{"formula": "Si3Ge (P-4m2) with Bi on 6.25% of the Ge sites (7.5×10²⁰ cm⁻³)", "case": "ordered alloy, periodic array of neutral dopants, at the undoped r2SCAN lattice, no spin-orbit coupling", "xc": "TASK on r2SCAN geometries", "remark": "not checked against measurements; the sampled k-points may miss some valleys", "Fermi level above the conduction band edge [eV]": 0.593}
{"formula": "Ge–O bond cleavage in Ge(OH)3-OH by HF with H3O⁺ in aqueous solution", "case": "with 3 extra water molecules treated explicitly, 1 mol L⁻¹ preassembled etchant, via an associative pathway", "xc": "ωB97M-V/SMD//B3LYP-D4", "remark": "this method missed its lab check", "electronic energy of the third transition state relative to the separated reactants (Ge-O breaks) [kJ/mol]": -53.9, "electronic energy of the product complex relative to the separated reactants [kJ/mol]": -65.5}
{"formula": "clean Ge(100)-p(2×2) surface with asymmetric dimers", "case": "F atom (bonded to Ge of the surface; one of 2 alike) of reacted F2 (split into 2 × F (on Ge)), adsorbate coverage of 0.78 per nm²", "xc": "HSE06 ΔSCF on r2SCAN+rVV10 geometries", "remark": "other products may be lower", "core-level F 1s binding energy (from the vacuum level of the adsorbate-free surface, calibrated to one measured line) [eV]": 688.61}
{"formula": "Ca and Ta co-doped wurtzite AlN (25% and 12.5% of cation sites, respectively)", "case": "zero pressure, one Al30Ca12Ta6N48 SQS", "xc": "LDA", "longitudinal sound speed along c at open circuit [km/s]": 6.55}
{"formula": "second intermediate in the aqueous cleavage of the Y-O bond of Y(OH)2(H2O)-OSi(OH)3 (a cluster model of a silicate of Y) by H2O2 (keeping its O-O bond)", "case": "3 further explicit waters, etchant at 1 mol/L, a path on which the metal first binds the new group; at this point: with the bond whole and a new group other than water on the metal", "xc": "ωB97M-V/SMD//B3LYP-D4", "Y-O Wiberg bond order (bond to the leaving group)": 0.40, "intrinsic atomic orbital charge on the central Y [e]": 1.40, "intrinsic atomic orbital charge on the leaving O [e]": -1.00}
{"formula": "missing O atom near the interface of amorphous Al2O3 with amorphous InGa3Zn2O8", "case": "0.3 Å into the amorphous InGa3Zn2O8 from interface 1, total charge 0, reaction: the O vacancy + H2 → 2 H on its cations", "xc": "r2SCAN", "remark": "one path at one site in one model; the products have a lower arrangement; not checked against measurements", "energy of the final state relative to the neutral site alone and H2 in the gas [eV]": 1.02}
{"formula": "B atom dissolved interstitially in amorphous TaN", "case": "largest interstitial voids as initial sites, relaxed, arithmetic mean over sites", "xc": "r2SCAN", "remark": "not checked against measurements; a learned potential made the glass", "solution energy (against bulk B) [eV]": 0.53}
{"formula": "amorphous In-Zn oxide (In:Zn = 1:3)", "case": "Zn atom (bonded to 4 O at 1.94 to 2.02 Å), defect-free, quenched sample 3", "xc": "HSE06 on r2SCAN geometries", "remark": "such values missed their lab check; a learned potential made the glass", "quadrupole coupling C_Q of ⁶⁷Zn [MHz]": 16.5}
{"formula": "thiophene adsorbed on amorphous Si3N4 with 4.3 NH2 and 4.3 NH per nm²", "case": "coverage 0.86 per nm², intact", "xc": "r2SCAN+rVV10", "remark": "one small patch, and a learned potential made the glass; the surface is metastable, as it has a lower form", "net Bader charge on the adsorbate [e]": -0.01, "vacuum level shift on adsorption [eV]": 0.06}
{"formula": "cubic diamond (C)", "case": "Na interstitial (Na_i)", "xc": "r2SCAN with HSE06 band edges", "remark": "the carriers may be the host's own; a lower state may be missing; such peaks were too low in GaN", "emission peak if radiative (hole capture at charge 0) [eV]": 2.65}
{"formula": "initially uncovered monoclinic-phase HfO2 (-111) facet following adsorption of 6.9 HBr per square nanometre", "case": "removal of one surface atom as HfBr4(g), 1.31 nm² supercell", "xc": "HSE06//r2SCAN+rVV10", "remark": "not checked against measurements; a rebuilt layer, which a real surface needn't reach; an upper bound", "removal energy (at the easiest site found, with any ligands taken from the surface) [eV]": 2.42}
{"formula": "zinc blende AlN with Zn on 25% of the cation sites and Hf on 25% of the cation sites", "case": "stress-free, one quasi-random Al24Zn12Hf12N48 cell", "xc": "HSE06 on r2SCAN+rVV10 geometries", "remark": "not checked against measurements", "highest filled level relative to the wurtzite phase's (aligned at the anions) [eV]": -0.15, "lowest empty level relative to the wurtzite phase's (aligned at the anions) [eV]": -0.71}
{"formula": "gas-phase reaction YCp3 + NH3 → YCp2(NH2) + CpH", "xc": "ωB97M-V//PBE0-D3(BJ)", "remark": "not checked against measurements; the saddle lies below the separated products; the barrier from the reactants' complex may be much higher", "activation enthalpy at 298 K (one step, from separated reactants) [kJ/mol]": 68.8, "Gibbs energy of activation at 298 K and 1 bar (one step, from separated reactants) [kJ/mol]": 109, "Gibbs energy of activation at 500 K and 1 bar (one step, from separated reactants) [kJ/mol]": 137, "Gibbs energy of activation at 700 K and 1 bar (one step, from separated reactants) [kJ/mol]": 165}
{"formula": "decomposition of adsorbed CCHCC to adsorbed CHC and adsorbed C2 on the Co(0001) surface", "xc": "harmonic transition-state theory on RPBE//rev-vdW-DF2", "log10 of the forward rate constant in s⁻¹ (200 °C)": 0.4, "log10 of the forward rate constant in s⁻¹ (300 °C)": 2.7, "log10 of the forward rate constant in s⁻¹ (400 °C)": 4.3, "log10 of the backward rate constant in s⁻¹ (300 °C, per site at unit coverages)": 4.4}
{"formula": "titanium-doped HfO2 in the polar Pca2_1 phase, Ti on 6.25% of cation sites", "case": "(001) epitaxial film, -1% biaxial strain, alloy modeled by one Hf30Ti2O64 SQS", "xc": "r2SCAN+rVV10", "remark": "not checked against measurements", "lattice constant a [Å]": 5.170, "lattice constant b [Å]": 4.949, "lattice constant c [Å]": 5.060}
{"formula": "extra La atom in amorphous sp²-bonded BN", "case": "charge state q = +3, electron chemical potential at midgap, average over the cells' most stable sites", "xc": "PBEsol on r2SCAN geometries", "remark": "not checked against measurements; the glass is a bond-switching model; the glass settled further in some cells", "solution energy (against bulk La) [eV]": -1.23, "solution energy (against a free La atom) [eV]": -5.98}
{"formula": "amorphous Al2O3 with 7.2×10¹⁴ OH/cm²", "case": "Hf(NO3)4 adsorbed, surface cell area 1.11 nm²", "xc": "optB88-vdW//r2SCAN+rVV10", "remark": "not checked against measurements; includes a surface proton's move; one patch of a glass that a learned potential made; the slab has a lower form", "molecular adsorption energy (negative if bound) [eV]": -2.33}
{"formula": "gaseous SiCl2(C2H4)", "case": "name: dichloro(ethylene)silicon", "xc": "r2SCAN-D4//ωB97X-D3(BJ)", "remark": "not checked against measurements", "vertical ionization energy [eV]": 9.21, "adiabatic ionization energy [eV]": 8.35, "adiabatic electron affinity (the anion is rearranged) [eV]": 0.72, "anion vertical detachment energy (the anion is rearranged) [eV]": 2.46}
{"formula": "Al2Ti", "sg": "Cmmm", "case": "0.2 at.% excess Al, with the a axis shorter than b", "xc": "r2SCAN + dilute-defect thermodynamics", "remark": "this method missed its lab check on diffusion in compounds", "effective activation energy at 300 °C of diffusion by the Al vacancy, formation plus migration (along b) [eV]": 3.90, "effective activation energy at 300 °C of diffusion by the Al interstitial, formation plus migration (along b) [eV]": 5.40}
{"formula": "amorphous 2:2:1 indium-gallium-zinc oxide", "case": "Ga atom (bonded to 5 O; 2.55 Å from the defect) at interstitial H (charge +1; as a hydroxyl; nearest metals Ga at 2.4 Å, Zn at 2.5 Å, Ga at 2.5 Å, Ga at 2.8 Å and In at 2.9 Å)", "xc": "LAK on r2SCAN geometries", "remark": "such values missed their lab check; a learned potential made the glass; includes a lasting rearrangement of the glass", "quadrupole coupling C_Q of ⁷¹Ga [MHz]": 15.5}
{"formula": "bare NiSi(010), in the setting Pnma, whose b is the shortest axis", "case": "C atom (bonded to 3 H and C; one of 4 alike) of intact adsorbed SiH3(NiPr2), coverage 0.89 per nm²", "xc": "r2SCAN ΔSCF on r2SCAN+rVV10 geometries", "remark": "its lab check passed, but had no case like this; the thin slab distorts; the surface is metastable, as it has a lower form", "core-level C 1s binding energy (from the Fermi level, calibrated to one measured line) [eV]": 284.67}
{"formula": "4H-SiC", "case": "vacancy-O pair (VSi–OC), 4H polytype, charge 0, spin 1, on the hexagonal site of C and the quasi-cubic site of Si, about Cs symmetry, nucleus: Si with 4 C at 1.82 to 1.92 Å, 3.67 Å from the atom with the most spin", "xc": "HSE06", "net spin on the atom (in its Voronoi cell) [electrons]": 0.001, "net s spin on the atom (in its PAW sphere) [electrons]": -0.002, "net p spin on the atom (in its PAW sphere) [electrons]": -0.005, "net d spin on the atom (in its PAW sphere) [electrons]": 0.005}
{"formula": "amorphous In-Ga-Zn oxide (In:Ga:Zn = 5:1:6)", "case": "O atom (neighbours Ga at 1.84 Å (which has 3 O), Zn at 2.07 Å (5 O), In at 2.21 Å (5 O), In at 2.56 Å (5 O); 2.49 Å from the defect) at an O vacancy holding one H (charge 0; as H on metal; the missing O was bonded to 3 In and 1 Ga; nearest metals In at 2.2 Å, Ga at 2.5 Å, In at 2.7 Å, In at 2.9 Å and Zn at 3.4 Å)", "xc": "r2SCAN", "remark": "a learned potential made the glass; it may ionize in a larger cell; this form is never the stable one in HSE06", "net s spin on the atom (in its PAW sphere) [electrons]": 0.005, "net p spin on the atom (in its PAW sphere) [electrons]": 0.055}
{"formula": "non-crystalline InGaZnO4", "case": "Ga atom (bonded to 4 O; 3.34 Å from the defect) at an O vacancy holding one H (charge -1; as H on metal; the missing O was bonded to 1 In, 1 Ga and 2 Zn; nearest metals Ga at 2.0 Å, In at 2.1 Å, Zn at 2.3 Å, Zn at 2.4 Å and In at 3.6 Å)", "xc": "r2SCAN", "remark": "such values missed their lab check; a learned potential made the glass; it may ionize in a larger cell; metals trap two of the electrons, and in HSE06 such forms are almost never as stable as charge +1", "quadrupole coupling C_Q of ⁷¹Ga [MHz]": -17.2, "field-gradient asymmetry η": 0.52}
{"formula": "gaseous SbH2(SiH3)", "case": "name: dihydrido(silyl)antimony", "xc": "ωB97M-V//ωB97X-D3(BJ)", "remark": "not checked against measurements", "vertical ionization energy [eV]": 9.24, "adiabatic ionization energy [eV]": 8.54}
{"formula": "the aqueous cleavage of the Zr-O bond of Zr(OH)3-OZr(OH)3 (a cluster model of ZrO2) by H3PO4", "case": "3 further explicit waters, etchant at 1 mol/L, a path on which the metal first binds the new group", "xc": "ωB97M-V/SMD//B3LYP-D4", "remark": "this method missed its lab check; no saddle was found, so a constrained structure stands in for it; includes the metal's uptake of water; the metal may hold too few waters; forms with a further bridge, which can be much lower, were left out", "electronic energy of the fourth transition state relative to the separated reactants (Zr-O breaks) [kJ/mol]": -151.7}
{"formula": "(101) surface of α-cristobalite SiO2 with 4.9 Q³ silanols/nm²", "case": "gain peak (mostly the O-H stretch of OH bonded to Ru and Si) in the infrared difference spectrum (after less before, reacting groups only, field normal to the surface, 20 cm-1 line width) of the step O-H* + Ru(EtCp)(dmpd) → O-Ru(EtCp)* + Hdmpd (dmpd = 2,4-dimethylpentadienyl), 1.6 nm² surface cell", "xc": "r2SCAN+rVV10", "remark": "such values missed their lab check in r2SCAN+rVV10; the product may have lower forms", "harmonic wavenumber [cm-1]": 3794}
{"formula": "Si", "case": "Li-vacancy pair (Li_i–V_Si), charge +1, spin 1, about Cs symmetry, nucleus: Si with 4 Si at 2.35 to 2.36 Å, 3.66 Å from the atom with the most spin, mean of 2 alike", "xc": "DD-PBE0 on HSE06 geometries", "net spin on the atom (in its Voronoi cell) [electrons]": 0.034}
{"formula": "glassy Si4O5N2", "case": "one NH3 molecule", "xc": "transition-state theory on rev-vdW-DF2 on r2SCAN+rVV10 geometries", "remark": "not checked against measurements; a learned potential made the glass; uncertain by an order of magnitude or more; a real film may be far more permeable; in some cells a lower path may be missing, or one of the path's saddles is unconfirmed, so the barrier may be too low", "log10 of the permeability in mol/(m s Pa) (dilute gas, 200 °C, median over 5 cells)": -27.2, "log10 of the permeability in mol/(m s Pa) (dilute gas, 400 °C, median over 5 cells)": -23.8, "log10 of the permeability in mol/(m s Pa) (dilute gas, 900 °C, median over 5 cells)": -20.2}
{"formula": "AlN", "sg": "P6_3mc", "case": "ordered alloy formed by replacing 1 out of every 2 Al atoms with Sc, wurtzite-type, uncharged AlScN2 cell in space group P3m1 with full (0001) monolayers of Sc, [0001] tensile loading with all other stresses relaxed to zero", "xc": "r2SCAN", "true tensile stress (at 1% tensile strain) [GPa]": 1.35, "true tensile stress (at 2.5% tensile strain) [GPa]": 3.70, "true tensile stress (at 5% tensile strain) [GPa]": 8.34, "true tensile stress (at 7.5% tensile strain) [GPa]": 13.6, "true tensile stress (at 10% tensile strain) [GPa]": 18.9, "true tensile stress (at 12.5% tensile strain) [GPa]": 23.8}
{"formula": "amorphous 3:1:2 indium-gallium-zinc oxide", "case": "O atom (bonded to 1 In, 1 Ga and 2 Zn; 3.94 Å from the defect) at an O vacancy holding one H (charge -1; as H on metal; the missing O was bonded to 4 In; nearest metals In at 1.9 Å, In at 2.0 Å, In at 2.3 Å, In at 2.3 Å and Ga at 3.5 Å)", "xc": "HSE06 on r2SCAN geometries", "remark": "such values missed their lab check; a learned potential made the glass; metals trap two of the electrons, and in HSE06 such forms are almost never as stable as charge +1", "quadrupole coupling C_Q of ¹⁷O [MHz]": -2.65}
{"formula": "amorphous In-Ga-Zn oxide (In:Ga:Zn = 2:1:1)", "case": "In atom (bonded to 6 O; 3.03 Å from the defect) at interstitial H (charge +1; as a hydroxyl; nearest metals Zn at 2.3 Å, Ga at 2.4 Å, Zn at 2.9 Å, Zn at 3.0 Å and In at 3.0 Å)", "xc": "r2SCAN", "remark": "such values missed their lab check, which had only other elements; a learned potential made the glass; the structure isn't a minimum in HSE06", "quadrupole coupling C_Q of ¹¹⁵In [MHz]": 147, "field-gradient asymmetry η": 0.71}